DFT results

Within r2SCAN+rVV10, monoclinic C<sub>5</sub>H<sub>9</sub>N<sub>3</sub> (space group P2<sub>1</sub>/c) is found to have a hole mass 14° off [10−1] of 4.0 m0, a hole effective mass along [010] of 4.3 m0 and a hole mass 11° off [101] of 14 m0. Within r²SCAN, Pt5TlAs (space group P4/mmm) is found to have an unscreened Drude ħω_p of 2.99 eV, a smallest principal Drude plasma energy ħω_p of 2.78 eV, an energy of the lowest plasmon mode of 20.02 eV, a −Re(ε)/Im(ε) at a wavelength of 633 nm of 0.06, a solar absorptance of an opaque sample of 38 % and a visible transmittance T<sub>vis</sub> at a film thickness of 10 nm of 14 %.